Calculated properties

Within DFT-r2SCAN, LaSTe3Tl2Y in Pm, monoclinic is found to have a lowest optical phonon at the zone centre (negative if imaginary) of 26.09 cm⁻¹, a mean electronic relative permittivity of 7.872 and a long-wavelength refractive index (mean over directions) of 2.806.

Within DFT-PBEsol, Ca4Nb2O9 in P63/m is found to have an elastic Debye temperature of 491.2 K.

MgPbSSe5Sn4 in Pm, monoclinic was studied in DFT-r2SCAN, where its shear modulus (Hill average) equals 18.45 GPa, its Young's modulus (Hill average) equals 45.64 GPa, its highest zone-centre vibration of the computed cell equals 254.2 cm⁻¹, its Poisson's ratio (Hill average) equals 0.237, its longitudinal speed of sound in a polycrystal equals 3.037 km/s and its transverse speed of sound in a polycrystal equals 1.783 km/s.

Pb2SeSn2Te3 in R-3m, rhombohedral was studied in DFT-PBEsol, where its elastic constant C44 equals 47.97 GPa, its Poisson's ratio (Hill average) equals 0.246, its longitudinal speed of sound in a polycrystal equals 3.396 km/s, its transverse speed of sound in a polycrystal equals 1.970 km/s and its elastic Debye temperature equals 207.4 K.